Computed values

diindium trisulfide in Imm2, No. 44
functional: HSE06@PBE
calculated band gap: 1.8 eV
observed: In2S3 (I41/amd): band gap 2.1 eV

Ta₅C₂N₃ in R3̄m, No. 166
functional: optB86b-vdW
calculated band gap: 0.0 eV